DFT results

Crystal  Space group  System  Method  Bader atomic charge at a single Si site (distance to defect centre: 3.1 Å) [e]  Bader atomic charge at a single O site (distance to defect centre: 3.1 Å) [e]  Bader atomic charge at a single O site (distance to defect centre: 3.2 Å) [e]  Bader atomic charge at a single O site (distance to defect centre: 3.5 Å) [e]  Bader atomic charge at a single Si site (distance to defect centre: 3.6 Å) [e]  Mean Bader charge per atom for 2 O atoms lying 3.7 Å from the defect center [e]
alpha-quartz SiO2  P3221  C on Si's site next to interstitial H, charge +1  r2SCAN meta-GGA  3.24  -1.61  -1.62  -1.62  3.23  -1.62